Calculated properties

Formula, Space group, System, Theory, Remark, Result
low-density a-InGaZnO4 model with ρ = 4.75 g·cm⁻³, -, "Ga atom (bonded to 4 O; 3.10 Å from the defect) at an O vacancy holding one H (charge -1; as H on metal; the missing O was bonded to 2 In, 1 Ga and 1 Zn; nearest metals In at 1.7 Å, Ga at 2.0 Å, In at 2.4 Å, Zn at 2.7 Å and Zn at 3.4 Å)", HSE06 on r2SCAN geometries, "such values missed their lab check; a learned potential made the glass; it may ionize in a larger cell; metals trap two of the electrons, and in HSE06 such forms are almost never as stable as charge +1", quadrupole coupling C_Q of ⁷¹Ga 19.8 MHz
NH/Mo(321) with 14.4 NH nm⁻² preadsorbed, -, surface cell area 1.11 nm², rev-vdW-DF2, this method missed its lab check on clean surfaces; the search may have missed a lower arrangement of the layer, formation energy (against NH3(g) and H2(g)) -0.44 eV; change in adsorption energy from the clean surface (positive if weaker) 0.92 eV
commensurately grown Si0.5Ge0.5 on the (001) surface of silicon, -, Si atom (bonded to 4 Si at 2.35 to 2.62 Å; 2.1 Å from the defect's centre; 0.7 Å into the Si from the interface) at a Si vacancy (charge -2; 2.0 Å into the Si from the interface) in a stack, HSE06 ΔSCF, atoms' shifts narrowly missed their lab check; one small model of the interface; the frozen core made Si's shifts 12% too large in test molecules, core-level Si 2p binding-energy shift (relative to the same atom without the defect) -0.85 eV
wurtzite ZnO, P63mc, "F on O's site next to a vacancy of Zn, net spin 2 μB at charge +1 and 1 μB at charge 0", DD-r2SCAN, such values missed their lab check, vertical emission energy if radiative (electron capture at charge +1) 1.49 eV; vertical photoionization energy (electron release from charge 0) 3.22 eV; vertical emission energy if radiative (hole capture at charge 0) 0.13 eV; vertical photoionization energy (hole release from charge +1) 1.86 eV
baddeleyite-type HfO2, -, "sulfur-titanium pair (S_O–Ti_Hf), charge -1, spin 1/2, on the O site with 3 Hf at a mean 2.08 Å, about C1 symmetry, nucleus: O with 3 Hf at 2.04 to 2.12 Å, 2.97 Å from the atom with the most spin", DD-PBE0 on HSE06 geometries, -, isotropic ¹⁷O hyperfine coupling a -6.62 MHz; axial ¹⁷O hyperfine coupling b (A∥ = a + 2b) -1.52 MHz; quadrupole coupling eQVzz/h of ¹⁷O 2.58 MHz; net spin on the atom (in its Voronoi cell) 0.012 electrons
amorphous In-Ga-Zn oxide (In:Ga:Zn = 2:1:3), -, "In atom (neighbours O at 2.15, 2.18, 2.20 and 2.21 Å; H at 1.74 Å; nearest metal Zn at 3.00 Å; 1.74 Å from the defect) at an O vacancy holding two H (charge 0; as two H on metals; the missing O was bonded to 4 In; nearest metals In at 2.2 Å, In at 2.3 Å, In at 2.4 Å, In at 2.8 Å and Zn at 3.0 Å)", r2SCAN ΔSCF, not checked against measurements; a learned potential made the glass, core-level In 3d binding-energy shift (relative to its element's mean in the defect-free film) -0.02 eV
W impurity at the Σ7 (321)[-111] symmetric tilt grain boundary of face-centered cubic Cu, -, Γ = 1/0.96 atoms/nm², RPBE, only its sign in r2SCAN was checked against measurements, Rice-Wang change in the work of separation per solute atom (negative if embrittling) (solute at its most stable site on either fracture surface) -0.08 eV
Si(111)–CH3 (one Si–CH3 bond on each surface Si), -, "F atom (in ClF, which has no bond to the surface; bonded to Cl) of reacted ClF3 (split into ClF (with no bond to the surface), CH3F (with CH3 from the slab, with no bond to the surface) and F (on Si)), at a coverage of 0.87/nm²", HSE06 ΔSCF on r2SCAN+rVV10 geometries, "not checked against measurements; other products may be lower; less sure, as electrons probably drifted into a level that the hole pulls down; a charge-transfer final state, so the main line may lie higher", "core-level F 1s binding-energy shift (relative to F bonded to Cl in gaseous ClF3, a mean over 3 such atoms) -3.88 eV"
clean RuO2(110) slab, -, "etch step CF4(g) → CF3 (on 1 Ru) + F (on 1 Ru), where the CF3 is held only through its F, with no bond from its C to the surface (CF4 breaking its C-F bond), 1.18 nm² surface cell", r2SCAN+rVV10, not checked against measurements; r2SCAN+rVV10's magnetism here may be an artefact, adsorption energy before reaction (negative if bound) -0.52 eV
2H-MoS2, P63/mmc, "oxygen-titanium pair (O_S–Ti_Mo), 2H polytype, at the measured lattice, charge -1, Cs symmetry, local vibrational mode: the 3rd highest of 3, mostly of atoms other than the defect's O, in a phonon gap", RPBE, "its lab check passed, but had no case like this", harmonic wavenumber 258 cm-1
aqueous Si-N acid hydrolysis of Si(OH)3-NHSi(NH2)3 (SiN cluster model) with H3O⁺, -, "associative pathway, 3 additional explicit waters, etchant concentration 1 mol/L", ωB97M-V/C-PCM//B3LYP-D4, this method missed its lab check, "Gibbs energy of the reactant complex relative to the separated reactants (25 °C) -31.4 kJ/mol; Gibbs energy of the first transition state relative to the separated reactants (Si-O forms, 25 °C) 22.2 kJ/mol; Gibbs energy of the first intermediate relative to the separated reactants (adduct, 25 °C) 5.6 kJ/mol; Gibbs energy of the second transition state relative to the separated reactants (H transfer, 25 °C) 17.1 kJ/mol; Gibbs energy of the second intermediate relative to the separated reactants (adduct, 25 °C) -18.1 kJ/mol; Gibbs energy of the third transition state relative to the separated reactants (Si-N breaks, 25 °C) -16.5 kJ/mol"
quartz (SiO2), P3221, "hafnium-sulfur pair (Hf_Si–S_O), charge -1, spin 1/2, about C1 symmetry, nucleus: O with 2 Si at 1.60 to 1.64 Å, 3.46 Å from the atom with the most spin", HSE06, this charge is never the stable one, principal ¹⁷O hyperfine value (smallest in size) -88.8 MHz; principal ¹⁷O hyperfine value (middle in size) -89.0 MHz; principal ¹⁷O hyperfine value (largest in size) -101 MHz; core-polarization part of the isotropic ¹⁷O hyperfine coupling 1.18 MHz
an O vacancy near the interface of SiO2 on the polar faces of 4H-SiC, -, "5.0 Å into the amorphous SiO2 from interface 1, the Si face, (0001), of 4H-SiC against SiO2", r²SCAN, one site in one model; one charge is only metastable; the same calculation in HSE06 missed its lab check, transition level above valence band of 4H-SiC (+2/0) -0.46 eV; transition level above valence band of 4H-SiC (+1/0) -0.94 eV
clean hexagonal La2O3(0001) slab, -, "ordered monolayer of the amine C12H27N (R-NH2 → RNH2*, R = dodecyl)", r2SCAN+rVV10 on rev-vdW-DF2 geometries, this kind of calculation missed its lab check, "packing density with the lowest energy per molecule (out of 2.99, 3.74 and 4.99) 3.74 molecules/nm²"
tetragonal BaTiO3, P4mm, Ce on Ba's site, DD-RSH-CAM, the perfect host is probably unstable at 0 K; a further charge may be stable; not checked against measurements, highest stable charge 2 e; lowest stable charge 0.00 e
Al (fcc) sigma-3 (112)[1-10] symmetric tilt grain boundary containing Ni, -, "optimal segregation site, A = 0.78 nm² per solute atom", r²SCAN, may depend on the cell's size, shortest Ni-Al distance from the solute 2.32 Å; Bader charge of the Ni solute -3.82 e; Voronoi volume of the Ni solute 12.2 Å³
Si2 Ti1, Cmcm, "germanium diffusing by the vacancy mechanism, on the Si site, paired with a V_Si, axes a < c < b", optB86b-vdW on r2SCAN geometries, not checked against measurements; activation energies built on it missed their lab check, migration barrier (within the (010) plane) 0.86 eV; upper bound on the migration barrier (in all three dimensions) 1.92 eV; top of the highest hop in which the guest moves (above the lowest guest-vacancy pair) 0.65 eV
bixbyite Y2O3(111) with a fluorinated surface holding 9.3 F per nm², -, "etch step *YF3 + *O + HF(g) + H2O(g) → *YF3-F + *O-H + H2O(g) (HF splitting its H-F bond over YF3 and O, with H2O as the proton's relay), 1.94 nm² surface cell", HSE06-D3(BJ)//r2SCAN+rVV10, "not checked against measurements; a better way to the gas may need less; the surface has many forms, and lower ones may exist", desorption energy of the gaseous product 0.83 eV
clean NiSi(010) surface (indexed in Pnma with b as the shortest axis), -, "surface Ni atom (bonded to 6 Si, and to Ru of the adsorbate; 1.3 Å below the adsorbate-free surface's top heavy atom) beside intact adsorbed Ru(EtCp)2, at a coverage of 0.44/nm²", r2SCAN+rVV10, "the thin slab distorts; the surface is metastable, as it has a lower form; partly dissociated, with a bond stretched by over 18%", shortest bond length Ni-Si 2.31 Å; longest bond length Ni-Si 2.54 Å; bond length Ni-Ru (to the adsorbate) 2.95 Å
third transition state in the aqueous cleavage of the Ge-O bond of GeF3-OSi(OH)3 (a cluster model of a silicate of Ge) by OH⁻, -, "3 further explicit waters, etchant at 1 mol/L, associative path; at this point: Ge-O forms", ωB97M-V/SMD//B3LYP-D4, -, Ge-O Wiberg bond order (bond to the leaving group) 0.68; intrinsic atomic orbital charge on the central Ge 1.83 e; intrinsic atomic orbital charge on the leaving O -0.99 e; Ge-O Wiberg bond order (forming bond) 0.10
the aqueous reaction HCl + Si(OH)3(OSc(OH)2(H2O)) → Si(OH)4 + ScCl(OH)2(H2O), -, "undissociated molecules at 1 mol/L in pure water, no explicit solvent", LC-ωPBE-D3(BJ)/SMD//B3LYP-D4, checked against only a few measurements, Gibbs energy of reaction at 25 °C -49.2 kJ/mol
Al(dmap)I adsorbed on Al-terminated Ni2Al3(10-11), -, dmap: 1-dimethylamino-2-propoxide, optB88-vdW//rev-vdW-DF2, the same calculation in rev-vdW-DF2 missed its lab check, "formation energy (against Al(s), CH4(g), H2O(g), NH3(g), HI(g) and H2(g)) -0.35 eV"
the reaction Ru(PhEt)(chd)* → Ru(chd)* + PhEt* on Ru(10-15) precovered with 11.8 H per nm², -, "1.69 nm² cell, PhEt: ethylbenzene, chd: 1,3-cyclohexadiene", r2SCAN+rVV10//rev-vdW-DF2, "the same calculation in rev-vdW-DF2 missed its lab check on clean surfaces' barriers; an adsorbate's ring lies on the surface, and has nearly left its metal; the barrier may be too high, as the path starts above the reactants' lowest state", activation barrier from the adsorbed reactant 0.56 eV
the reaction Rh(C2H4)2(acac)* → Rh(C2H4)2* + acac* on Rh(100), -, acac: acetylacetonate, rev-vdW-DF2, DFT didn't follow the whole path, Rh-O distance in the transition state (breaking bond) 3.25 Å; magnitude of the transition state's imaginary frequency (rigid slab) 64 cm-1; net Bader charge on the adsorbate in the transition state -0.61 e; zero-point correction to the forward barrier -0.09 eV